Simulation summary

Compound & Symmetry & Method & Result \\
\hline
Al$_{9}$Pt$_{3}$Ca$_{2}$ & No. 15 & r2SCAN & shortest Pt–Al distance 2.57 Å; shortest Ca–Al distance 3.03 Å \\
Bi$_{4}$Ca$_{8}$H$_{2}$O & No. 139 & r2SCAN+rVV10 & shortest Ca–H distance 2.28 Å; shortest Ca–O distance 2.34 Å; shortest Bi–H distance 3.18 Å; shortest Ca–Bi distance 3.18 Å \\
MnZnKBr$_{5}$ & No. 15 & r2SCAN+U+rVV10 & shortest Zn–Br distance 2.40 Å; shortest Mn–Br distance 2.58 Å; shortest K–Br distance 3.22 Å \\
FeCoNaF$_{6}$ & No. 163 & r2SCAN+U & shortest Fe–F distance 1.95 Å; shortest Co–F distance 2.05 Å; shortest Na–F distance 2.31 Å \\